DFT results

Zr2InN in Cmcm, (001) surface, 4.6 Å film
functional: DFT-r2SCAN
surface energy: 1.31 J m⁻²

CsLaTe2 in R-3m, (11-20) surface, 11.7 Å film
functional: DFT-HSE06
surface energy: 0.41 J m⁻²

Na3Rb2Br5 (010) in C2/m, 6.7 Å film
functional: DFT-HSE06
surface energy: 0.23 J m⁻²

α-yttrium fluorosulfide (100) in P4/nmm, 14.9 Å film
functional: r2SCAN+D3(BJ)+SOC
remark: doubtful: it includes the strain energy of another functional's geometry
surface energy: 1.11 J m⁻²

A15 tungsten (110), 15.1 Å film
functional: GAM
remark: doubtful: it includes the strain energy of another functional's geometry
surface energy: 4.43 J m⁻²
experimental value: W (Im-3m): mean surface energy = 2.9 J/m² (crystal-vapour)

Co3Sc2Si (10-10) in P63/mmc, 4.3 Å film
functional: MACE-MPA-0 (machine-learned potential)
surface energy: 1.87 J m⁻²

HgSbAs (11-20) in P3m1, 15.8 Å film
functional: r2SCAN+SOC
remark: doubtful: it includes the strain energy of another functional's geometry
surface energy: 0.20 J m⁻²

BeMgSe2 (110) in I-42d, 10.0 Å film
functional: MS1
remark: doubtful: it includes the strain energy of another functional's geometry
surface energy: 0.48 J m⁻²

ScMgS2 (10-10) in R-3m, 10.4 Å film
functional: HSEsol
remark: doubtful: it includes the strain energy of another functional's geometry
surface energy: 0.98 J m⁻²

Ni3Nb (0001) in R-3m, 12.8 Å film
functional: r2SCAN+rVV10
surface energy: 2.61 J m⁻²

Ag2BaSiSe2Te2 (110) in Fmm2, 10.9 Å film
functional: PBEsol+SOC
remark: doubtful: it includes the strain energy of another functional's geometry
surface energy: 0.25 J m⁻²

Ba2CdP2 in Cmc21, (110) surface, 12.9 Å film
functional: DFT-r2SCAN
surface energy: 0.80 J m⁻²

LaSO in Cmce, (110) surface, 10.7 Å film
functional: r2SCAN+D4
remark: doubtful: it includes the strain energy of another functional's geometry
surface energy: 1.09 J m⁻²

PtCaP (11-20) in P-6m2, 16.1 Å film
functional: vdW-DF
remark: doubtful: it includes the strain energy of another functional's geometry
surface energy: 1.15 J m⁻²

Mo2VTiN4 (11-20) in P3m1, 4.2 Å film
functional: AM05
remark: doubtful: it includes the strain energy of another functional's geometry
surface energy: 2.81 J m⁻²

Cu2O (cuprous oxide) in P43212, (101) face, 3.5 Å film
functional: vdW-DF2
remark: doubtful: it includes the strain energy of another functional's geometry
surface energy: 0.44 J m⁻²

Cs2KIrH6 in Fm-3m, (110) surface, 9.3 Å film
functional: PET-MAD-S 1.6 (machine-learned potential)
surface energy: 0.36 J m⁻²

IrV11 (001) in Immm, 12.5 Å film
functional: vdW-DF-C09
remark: doubtful: it includes the strain energy of another functional's geometry
surface energy: 3.32 J m⁻²

Ag2PdY3 (110) in P4/mmm, 10.0 Å film
functional: HSEsol
remark: doubtful: it includes the strain energy of another functional's geometry
surface energy: 1.11 J m⁻²

MoNb2HfC4 (010) in C2/m, 6.3 Å film
functional: DFT-r2SCAN
surface energy: 3.05 J m⁻²

Ag3Zr2 (110) in I4/mmm, 7.1 Å film
functional: DFT (LDA)
remark: doubtful: it includes the strain energy of another functional's geometry
surface energy: 1.68 J m⁻²

ZnMg5 (10-10) in R32, 7.7 Å film
functional: DFT-HSE06
remark: doubtful: it includes the strain energy of another functional's geometry
surface energy: 0.73 J m⁻²

SnZrHf (100) in P4/nmm, 6.1 Å film
functional: PET-MAD-S 1.6 (machine-learned potential)
surface energy: 1.89 J m⁻²

CuTiGeSi (100) in P4/nmm, 9.0 Å film
functional: vdW-DF3-opt2
remark: doubtful: it includes the strain energy of another functional's geometry
surface energy: 2.06 J m⁻²